Computed values

| formula | space group | method | remark | hole mass (harmonic mean over directions) [m_e] |
|---|---|---|---|---|
| Sr2Ga2O5 | Immm | DFT (r2SCAN) | doubtful | 1.931 |